First-principles data

Task: estimate the DFT (PBEsol) result for a (110)-oriented CsCl-type neptunium monotelluride surface (7.8 Å thick film).
Answer: density of states within about 0.2 eV of the Fermi energy 3.733 states/eV per atom, spin polarisation near the Fermi level 93.29 % and largest local magnetic moment (spin contribution) 4.216 Bohr magnetons

Q: What does vdW-DF3-opt1 give for V3Ru in Cmcm?
A: The density of states within about 0.2 eV of the Fermi energy is 0.574 states/eV per atom.